{"formula": "Fe₂GeSbZr₂", "sg": "I-42d", "xc": "PBEsol", "electronic density of states near the Fermi level (within about 0.4 eV) [states/eV per atom]": 1.273, "spin polarization near EF [%]": -50.94, "highest spin moment of any atom [μB]": 1.300}
{"formula": "Fe2Ga2O5", "sg": "P-3m1", "case": "spins ferromagnetic", "xc": "LDA", "electronic density of states near the Fermi level (within about 0.4 eV) [states/eV per atom]": 0.449, "spin polarization near EF [%]": -77.99, "highest spin moment of any atom [μB]": 3.613}
{"formula": "AlCuF₄", "sg": "P-43m", "case": "external pressure of 4 GPa", "xc": "PBEsol", "calculated energy gap [eV]": 0.45}
{"formula": "Mg₃Te₄Y", "sg": "Cmmm", "case": "(001) biaxial strain, ε = +3%", "xc": "SCAN", "electronic density of states near the Fermi level (within about 0.2 eV) [states/eV per atom]": 0.350, "energy difference ΔE with respect to the unstrained lattice [meV atom⁻¹]": 13.26, "mean in-plane stress σ∥ (positive = tensile) [GPa]": 2.589}
{"formula": "F₆MnMo", "sg": "P6₃/mmc", "xc": "PBEsol", "volume [A^3/atom]": 13.9}
{"formula": "Bi₂O₆U", "sg": "P-3m1", "case": "(0001) biaxial strain, ε = +2%", "xc": "HSE06", "calculated Eg^dir [eV]": 3.165, "hole effective mass (harmonic mean over directions) [mₑ]": 1.559}
{"formula": "Co₅Rh", "sg": "P-62m", "xc": "HSE06", "net spin moment [μB per atom]": 1.76}
{"formula": "N₃Ti₄", "sg": "I4/mmm", "case": "external pressure of 10 GPa", "xc": "PBEsol", "reflectance (589 nm) [%]": 56.12, "real refractive index (589 nm)": 2.639, "extinction coefficient at 589 nm": 3.288, "real refractive index (193 nm)": 2.019, "extinction coefficient at 193 nm": 1.800}